K2HgO2 (space group I4/mmm), -2% biaxial strain in the (110) plane; CHGNet 0.3.0 (machine-learned potential); ΔE vs. the undeformed cell 4.229 meV per atom; mean in-plane stress σ∥ (positive = tensile) -1.407 GPa
GeSi5N8 (space group I-4), -0.8% biaxial strain in the (001) plane; GFN1-xTB (tight binding); ΔE vs. the undeformed cell 1.291 meV per atom; mean in-plane stress σ∥ (positive = tensile) -2.416 GPa
CSi9 (space group Cm), -3.6% uniaxial strain along [001], other dimensions held; Tersoff (force field); ΔE vs. the undeformed cell 16.86 meV per atom; longitudinal stress in uniaxial tension (+) or compression (−) -8.742 GPa
ZrBeSi (space group P63/mmc), -3% biaxial strain in the (11-20) plane; PBEsol; ΔE vs. the undeformed cell 29.41 meV per atom; mean in-plane stress σ∥ (positive = tensile) -11.49 GPa
ordered Mg0.5Zn0.5Lu2Pd (space group R-3m, no. 166), +2.4% biaxial strain in the (0001) plane; MACE-MPA-0 (machine-learned potential); ΔE vs. the undeformed cell 9.513 meV per atom; mean in-plane stress σ∥ (positive = tensile) 2.874 GPa
ordered Ge1.5Si1.5N4 (space group Imm2, no. 44), +1% biaxial strain in the (001) plane; PBEsol; ΔE vs. the undeformed cell 2.555 meV per atom; mean in-plane stress σ∥ (positive = tensile) 4.408 GPa
L10 CuNi (space group P4/mmm), +3% uniaxial strain along [100]; PBEsol; ΔE vs. the undeformed cell 5.084 meV per atom; longitudinal stress in uniaxial tension (+) or compression (−) 4.350 GPa
SrPbSn2O6 (space group Amm2), +1.5% uniaxial strain along [010]; PBE; ΔE vs. the undeformed cell 1.525 meV per atom; longitudinal stress in uniaxial tension (+) or compression (−) 2.509 GPa
L10 IrMn (space group P4/mmm, no. 123), +2.4% biaxial strain in the (110) plane, other dimensions held; SevenNet-l3i5 (machine-learned potential); ΔE vs. the undeformed cell 20.51 meV per atom; mean in-plane stress σ∥ (positive = tensile) 9.267 GPa
Ag5Cl4Br (space group C2/m), +3% biaxial strain in the (001) plane, other dimensions held; PBEsol; ΔE vs. the undeformed cell 11.71 meV per atom; mean in-plane stress σ∥ (positive = tensile) 2.879 GPa
WReO6 (space group P4/mmm), -1.5% biaxial strain in the (110) plane; PET-MAD-S 1.6 (machine-learned potential); ΔE vs. the undeformed cell 8.258 meV per atom; mean in-plane stress σ∥ (positive = tensile) -6.787 GPa
WMoS2Se2 (space group Cm), +1.5% biaxial strain in the (100) plane; PET-OMAD-S+D3(BJ) (machine-learned potential); ΔE vs. the undeformed cell 6.631 meV per atom; mean in-plane stress σ∥ (positive = tensile) 3.939 GPa
Ba2SrTi3O9 (space group Cmmm, no. 65), -1% biaxial strain in the (001) plane; rigid-ion Morse (force field); ΔE vs. the undeformed cell 1.801 meV per atom; mean in-plane stress σ∥ (positive = tensile) -2.329 GPa
ordered CuGa0.5Al0.5O2 (space group P-3m1, no. 164), +2% uniaxial strain along [0001], other dimensions held; PBEsol; ΔE vs. the undeformed cell 6.445 meV per atom; longitudinal stress in uniaxial tension (+) or compression (−) 10.08 GPa
ordered Mg0.5Zn0.5O (space group P3m1, no. 156), +1.2% biaxial strain in the (0001) plane; PBE; ΔE vs. the undeformed cell 2.159 meV per atom; mean in-plane stress σ∥ (positive = tensile) 2.306 GPa
PdAuSn8 (space group C222, no. 21), -0.8% biaxial strain in the (010) plane; PBEsol (remark: doubtful); ΔE vs. the undeformed cell 1.202 meV per atom
B20 CoSi (space group P213), +1% biaxial strain in the (001) plane; PET-OMAD-S (machine-learned potential); ΔE vs. the undeformed cell 2.628 meV per atom; mean in-plane stress σ∥ (positive = tensile) 3.948 GPa
K2PdC2 (space group P-3m1, no. 164), +2.4% uniaxial strain along [0001], other dimensions held; PET-MAD-S 1.6 (machine-learned potential); ΔE vs. the undeformed cell 9.597 meV per atom; longitudinal stress in uniaxial tension (+) or compression (−) 5.268 GPa
LiRh3 (space group Imm2, no. 44), +1.6% biaxial strain in the (100) plane; PET-MAD-S 1.6 (machine-learned potential); ΔE vs. the undeformed cell 6.856 meV per atom; mean in-plane stress σ∥ (positive = tensile) 5.058 GPa
GeSiN2O (space group P21, no. 4), +2.25% biaxial strain in the (100) plane, other dimensions held; HSEsol (remark: doubtful: it includes the strain energy of another functional's geometry); ΔE vs. the undeformed cell 25.58 meV per atom
In4GaSb5 (space group R3m), -0.5% uniaxial strain along [11-20]; PET-OMAD-S (machine-learned potential); ΔE vs. the undeformed cell 0.132 meV per atom; longitudinal stress in uniaxial tension (+) or compression (−) -0.267 GPa
BiSbTe3 (space group R3m, no. 160), +2.25% uniaxial strain along [1-100]; PBEsol+D3(BJ); ΔE vs. the undeformed cell 2.732 meV per atom; longitudinal stress in uniaxial tension (+) or compression (−) 1.144 GPa
Ga3P2N (space group Cc), -0.8% uniaxial strain along [010]; PBE; ΔE vs. the undeformed cell 0.572 meV per atom; longitudinal stress in uniaxial tension (+) or compression (−) -1.277 GPa
orthorhombic magnesium silicon nitride, +3% biaxial strain in the (010) plane; PBEsol (remark: doubtful); ΔE vs. the undeformed cell 16.89 meV per atom